Calculated properties

Within rev-vdW-DF2, surface-bound CHCHCHCCH on aluminum-terminated NiAl(100) is found to have a net Bader charge on the adsorbate of -3.32 e, a work function change on adsorption (one adsorbate per 1.0 nm²) of -0.14 eV and a highest harmonic wavenumber of the adsorbate of 3013 cm-1.
Within r2SCAN+rVV10, Hf[N(CH3)2]4 on pristine Nb(110) (associative (non-dissociative) adsorption at 0.81 nm⁻²) is found to have a net Bader charge on the adsorbate of -0.64 e and a work function change on adsorption of -1.58 eV.
Ru(C5H7O2)3 adsorbed on B-modified Ru(0001) (23.9 B adatoms per nm²) (1.59 nm² cell, acac: acetylacetonate) was studied in rev-vdW-DF2 (remark: the search may have missed a lower arrangement of the layer), where its net Bader charge on the adsorbate equals -0.61 e, its work function change on adsorption equals -1.35 eV and its highest harmonic wavenumber of the adsorbate equals 3120 cm-1.
CH3O adsorbed on Mo(321) with an Br precoverage of 6.3 nm⁻² (in-plane cell area 1.11 nm²) was studied in rev-vdW-DF2, where its net Bader charge on the adsorbate equals -0.55 e, its work function change on adsorption equals -0.23 eV and its highest harmonic wavenumber of the adsorbate equals 3021 cm-1.
MgCp2 adsorbed on Si(100)-(2×1), with one F on each dimer atom (associative (non-dissociative) adsorption at 0.85 nm⁻²) was studied in r2SCAN+rVV10, where its net Bader charge on the adsorbate equals 0.06 e and its vacuum level shift on adsorption equals -0.21 eV.
Within r2SCAN+rVV10, O3 adsorbed on bare ZrN(100) (coverage 0.73 per nm², intact) (remark: the program warned about an electronic state; at best metastable, as a reacted form is lower in r2SCAN+rVV10) is found to have a net Bader charge on the adsorbate of -1.47 e and a work function change on adsorption of 0.57 eV.
Within r2SCAN+rVV10, N2O adsorbate on a clean AlN(10-10) substrate (associative (non-dissociative) adsorption at 1.08 nm⁻²) is found to have a net Bader charge on the adsorbate of -0.96 e and a vacuum level shift on adsorption of 0.91 eV.
N2H4* on Ir(111) at an acac precoverage of 1.9 nm⁻² (1.61 nm² cell, acac: acetylacetonate) was studied in rev-vdW-DF2, where its net Bader charge on the adsorbate equals 0.23 e, its work function change on adsorption equals -0.14 eV and its highest harmonic wavenumber of the adsorbate equals 3359 cm-1.
Within rev-vdW-DF2, SiH3 adsorbed on Ni-terminated δ-Ni2Si(100) (axes b < a < c) precovered with 22.9 Ni per nm² (in-plane cell area 1.05 nm²) is found to have a net Bader charge on the adsorbate of 0.17 e, a work function change on adsorption of 0.05 eV and a highest harmonic wavenumber of the adsorbate of 2125 cm-1.
Al(dmap)(CH3)2 adsorbed on Al-terminated θ-CuAl2(001) precovered with 3.3 dmap per nm² (1.83 nm² cell, dmap: 1-dimethylamino-2-propoxide) was studied in rev-vdW-DF2, where its net Bader charge on the adsorbate equals 0.00 e, its work function change on adsorption equals -0.37 eV and its highest harmonic wavenumber of the adsorbate equals 3077 cm-1.
F adatom on Si-terminated IrSi(011) (axes b < a < c) at an Si precoverage of 15.3 nm⁻² (in-plane cell area 1.57 nm²) was studied in rev-vdW-DF2 (remark: the surface itself rearranges; the layer is metastable), where its net Bader charge on the adsorbate equals -0.86 e, its work function change on adsorption equals 0.13 eV and its highest harmonic wavenumber of the adsorbate equals 623 cm-1.
Within r2SCAN+rVV10, MoO2Cl2 adsorbed on bare TiC(100) (coverage 0.82 per nm², intact) is found to have a net Bader charge on the adsorbate of -1.06 e and a work function change on adsorption of 0.74 eV.